At the DFT-HSE06 level, fluorine incorporated in place of oxygen in an amorphous Ga-Zn-O network (Ga-to-Zn ratio of 1 to 5) (O site with Ga–O = 1.87 Å and Zn–O = 2.02, 2.03, 2.12 Å before defect formation) (remark: a learned potential made the glass; not checked against measurements; one site in one model; includes a lasting rearrangement of the glass) shows a reaction energy of filling the O vacancy (negative if favourable) (from ½F2, charge 0 when empty and +1 when filled, Fermi level at the conduction band minimum) of -4.94 eV and a reaction energy of filling the O vacancy (negative if favourable) (from ½F2, charge +2 when empty and +1 when filled, Fermi level at the conduction band minimum) of -5.03 eV. At the HSE06 (relaxed in HSE06) level, F on O's site in amorphous Ga-Zn oxide (Ga:Zn = 1:1) (at an O site originally bonded to Ga at 1.84 Å, Ga at 1.89 Å, Zn at 1.91 Å) (remark: a learned potential made the glass; not checked against measurements; one site in one model; includes a lasting rearrangement of the glass) shows a reaction energy of filling the O vacancy (negative if favourable) (from ½F2, charge 0 when empty and +1 when filled, Fermi level at the conduction band minimum) of -3.76 eV and a reaction energy of filling the O vacancy (negative if favourable) (from ½F2, charge +2 when empty and +1 when filled, Fermi level at the conduction band minimum) of -5.24 eV. At the HSE06 (relaxed in HSE06) level, fluorine incorporated in place of oxygen in an amorphous Ga-Zn-O network (Ga-to-Zn ratio of 5 to 1) (on a threefold-coordinated O site with Ga neighbors at 1.84, 1.88 and 1.90 Å in the pristine host) (remark: a learned potential made the glass; not checked against measurements; one site in one model) shows a reaction energy of filling the O vacancy (negative if favourable) (from ½F2, charge 0 when empty and +1 when filled, Fermi level at the conduction band minimum) of -3.90 eV and a reaction energy of filling the O vacancy (negative if favourable) (from ½F2, charge +2 when empty and +1 when filled, Fermi level at the conduction band minimum) of -5.40 eV.